DFT results

Crystal, Symmetry, System, Theory, Result
GaAlO3, "Cm, monoclinic", "uniaxially strained by +3% along [001], zero transverse strain", MACE-MPA-0 (machine-learned potential), "ΔE vs. the undeformed cell 9.087 meV/atom; uniaxial stress (+ tensile, − compressive) 9.256 GPa"
hcp Cu, -, +1% uniaxial deformation along [11-20], EAM (force field), "ΔE vs. the undeformed cell 0.429 meV/atom; uniaxial stress (+ tensile, − compressive) 1.135 GPa"
AgAlO2, "P63/mmc, hexagonal", ε_biax = +4.5% in the (0001) plane, SevenNet-l3i5+D3(BJ) (machine-learned potential), ΔE vs. the undeformed cell 45.22 meV/atom; mean in-plane stress (negative in compression) 13.20 GPa
alpha-CsSnI3, -, -1.6% uniaxial deformation along [001], DFT (r2SCAN), "ΔE vs. the undeformed cell 1.681 meV/atom; uniaxial stress (+ tensile, − compressive) -0.712 GPa"
ZrTi3O8, "C2/m, monoclinic", ε_biax = +1% in the (001) plane, PET-MAD-S 1.6 (machine-learned potential), ΔE vs. the undeformed cell 2.079 meV/atom; mean in-plane stress (negative in compression) 3.094 GPa
LiInHf2O6, R3, "+2% uniaxial strain along [0001], other dimensions held", MACE-MPA-0 (machine-learned potential), "ΔE vs. the undeformed cell 2.535 meV/atom; uniaxial stress (+ tensile, − compressive) 3.175 GPa"
rutile TiO2, "P42/mnm, tetragonal", "+3.6% equibiaxial strain in (001), other strain components zero", DFT (PBEsol), ΔE vs. the undeformed cell 33.33 meV/atom; mean in-plane stress (negative in compression) 13.31 GPa
CaMgSi, "Pnma, orthorhombic", ε_biax = -0.75% in the (001) plane, DFT (PBEsol), ΔE vs. the undeformed cell 0.956 meV/atom; mean in-plane stress (negative in compression) -0.887 GPa